{"formula": "TiN", "sg": "Fm-3m", "case": "platinum diffusion by exchange with a vacancy, on the N sublattice, in a pair with one N vacancy", "xc": "PBEsol on r2SCAN geometries", "remark": "not checked against measurements; activation energies built on it missed their lab check", "Em (3D) [eV]": 3.46, "maximum saddle-point energy of the dopant-moving jumps, with the lowest dopant–vacancy pair as zero [eV]": 1.84}